Calculated properties

Q: What does r2SCAN+rVV10 give for a film of hexagonal La(0001) on trigonal MgO$_{2}$H$_{2}$(0001) (remark: this method failed a lab check: work of separation)?
A: The interfacial work of separation is 0.55 J/m².

Q: What does HSE06 with r2SCAN's spin-orbit shift give for a vertical SiH/ZrS$_{3}$ heterostructure of monolayers?
A: The theoretical bandgap of ZrS$_{3}$ is 2.013 eV and the theoretical bandgap of SiH is 2.907 eV.

Task: estimate the r2SCAN+rVV10 with HSE06 band edges result for the V(110)/LaScO$_{3}$(100) (orthorhombic perovskite type) interface.
Answer: Schottky barrier height for electrons 1.27 eV

Task: estimate the r²SCAN result for the YIr/AlGaN$_{2}$(000-1) interface.
Answer: interfacial energy 1.23 J/m²

Q: What does r2SCAN+rVV10 give for P21/m TiS3(001) on P21/c As2Se3(010)?
A: The interfacial work of separation is 0.29 J/m², the minimum interfacial distance is 3.38 angstrom and the interfacial dipole shift is 0.00 eV.

Task: estimate the r2SCAN+rVV10 with HSE06 band edges result for the orthorhombic Na$_{3}$AgO$_{2}$(001)/tetragonal BiOF(001) heterojunction.
Answer: valence band offset (Na$_{3}$AgO$_{2}$ relative to BiOF) 3.97 eV

Q: What does r2SCAN+rVV10 give for a film of cubic HfRu(100) on monoclinic Al$_{2}$O$_{3}$(100)?
A: The minimum interfacial distance is 2.34 angstrom and the interfacial dipole shift is 1.86 eV.

Measurements on the interface of InP with GaAs find a conduction band offset of 0.43 eV (in size).
Q: What does r2SCAN+rVV10 with dielectric-dependent hybrid r2SCAN band edges give for the cubic InP(100)/cubic GaAs(100) heterojunction, coincidence cell 2 (remark: this method missed its lab check)?
A: The conduction band offset (InP relative to GaAs) is -0.23 eV.

Task: estimate the r2SCAN+rVV10 result for Pmmn Cu3Sn(100) on P-3m1 ZrSe2(0001).
Answer: minimum interfacial distance 2.46 angstrom and interfacial dipole shift -0.51 eV

Q: What does r2SCAN+rVV10 with HSE06 band edges give for the bixbyite Lu$_{2}$O$_{3}$(110)/cubic CsBr(110) heterojunction?
A: The valence band offset (Lu$_{2}$O$_{3}$ relative to CsBr) is 0.42 eV and the conduction band offset (Lu$_{2}$O$_{3}$ relative to CsBr) is 0.57 eV.

Task: estimate the r2SCAN with HSE06 band edges result for the ZrGe$_{2}$/AlN(10-10) interface (remark: this method failed its lab check).
Answer: Schottky barrier height for electrons 2.27 eV and Schottky barrier height for holes 3.34 eV

Task: estimate the r2SCAN+rVV10 result for monolayer antimonene on VN(100).
Answer: unrelaxed work of separation W$_{sep}$ 0.551 J/m², vertical separation d$_{z}$ at the interface 3.011 angstrom, WF of the contact 3.783 eV and vacuum level change (sheet-covered minus bare surface) 0.116 eV